Computed values

gadolinium trihydride [P6$_{3}$/mmc], +2% biaxial strain parallel to (0001), zero out-of-plane strain; DFT (PBEsol); electronic DOS in a window of about ±0.2 eV centered on the Fermi energy: 0.039 states/eV per atom; spin polarization P close to the Fermi level: 34.41 %; highest spin moment of any atom: 6.801 μ_B; strain-induced change in total energy: 5.558 meV/atom; average in-plane normal stress (+ tensile, − compressive): 4.787 GPa
SrAg$_{4}$Sb$_{4}$ [I4/m]; HSEsol; electronic DOS in a window of about ±0.2 eV centered on the Fermi energy: 0.213 states/eV per atom
PtCuAl$_{6}$ [P4/mmm]; LDA (VWN); electronic DOS in a window of about ±0.2 eV centered on the Fermi energy: 0.360 states/eV per atom
TiV$_{2}$CrC$_{4}$ [R3m], ε$_{biax}$ = +1.5% in the (0001) plane; vdW-DF2; electronic DOS in a window of about ±0.2 eV centered on the Fermi energy: 0.619 states/eV per atom
Nb3Ru3Ga2 [R3m]; r2SCAN-L; electronic DOS in a window of about ±0.2 eV centered on the Fermi energy: 0.731 states/eV per atom
UNi$_{2}$In [Fm$\bar{3}$m], +3.6% biaxial strain parallel to (001), zero out-of-plane strain; hybrid DFT (HSE06) (remark: doubtful: the cells may be in different spin or electronic states, so their differences needn't come from the stated change); electronic DOS in a window of about ±0.2 eV centered on the Fermi energy: 0.858 states/eV per atom; mean Fermi speed: 2.917 10⁵ m/s; strain-induced change in total energy: -6.503 meV/atom; average in-plane normal stress (+ tensile, − compressive): 4.604 GPa
CrIn [P4/nmm]; DFT (PBEsol) (remark: not the ground state; doubtful); electronic DOS in a window of about ±0.2 eV centered on the Fermi energy: 1.023 states/eV per atom; mean Fermi speed: 3.365 10⁵ m/s
Hf$_{3}$Mn$_{2}$Ag [P4/mmm]; DFT (PBEsol); electronic DOS in a window of about ±0.2 eV centered on the Fermi energy: 0.797 states/eV per atom